Calculated properties

Within HSE06 ΔSCF on r2SCAN+rVV10 geometries, an O atom (in C5H7O2; bonded to C, and to Zr of the surface; accepting an H bond from O) of reacted acetylacetone (enol) (split into C5H7O2 (on Zr) and H (on O)) on clean (001)-oriented monoclinic ZrO₂ surface (θ = 0.93 nm⁻²) (remark: its lab check passed, but had no case like this; the surface is metastable, as it has a lower form; other products may be lower) is found to have an O 1s binding energy (referenced to the vacuum level of the adsorbate-free surface, calibrated to one measured line) of 537.76 eV and an O 1s binding energy shift relative to the substrate peak of 2.07 eV. Within HSE06, Co at the Ti position in anatase TiO₂ in I4₁/amd (charge +1, spin 1, about Cs symmetry, nucleus: O with 1 Co at 1.80 Å and 2 Ti at 2.20 to 2.40 Å, 1.8 Å from the atom with the most spin) (remark: a lower, rearranged state exists) is found to have an oxygen-17 hyperfine interaction tensor eigenvalue closest to zero of 24.6 MHz, an oxygen-17 hyperfine interaction tensor eigenvalue with the middle absolute value of 37.7 MHz, a largest-magnitude principal value of the ¹⁷O hyperfine tensor of -158 MHz and a core correction A1c to the ¹⁷O Fermi-contact hyperfine coupling of 60.3 MHz. HCl(ads) → Cl(ads) + H(ads) on NiSi₂(111) (Si termination) with 10.4 Si nm⁻² preadsorbed (surface cell area 1.15 nm²) was studied in rev-vdW-DF2 (remark: this method missed its lab check on clean surfaces' barriers), where its activation energy (Ea) relative to the adsorbed reactant state equals 0.08 eV, its reverse Ea relative to isolated adsorbed products equals 1.69 eV, its ETS relative to the gas-phase reactant equals -0.33 eV and its TS energy shift, covered minus clean surface, gas-referenced equals -0.38 eV. the gas-phase dissociative ionization e⁻ + CoCp(CO)(OH2) → CoCp(CO) + H2O⁺ + 2 e⁻ was studied in r2SCAN-D4//ωB97X-D3(BJ) (remark: not checked against measurements; a ground state's spin is unsure), where its 0 K thermochemical limit for the reaction equals 12.66 eV.